First-principles data

compound, space group, functional, enthalpy of formation [eV per atom]
HfTiNi4Al2, #123, r2SCAN, -0.63
Zr2Ti5Ni2Al, #127, r2SCAN, -0.23
HfZr12Bi3, Pmmm, r2SCAN, -0.21
Mo2Rh5Ir, Amm2, r2SCAN, -0.28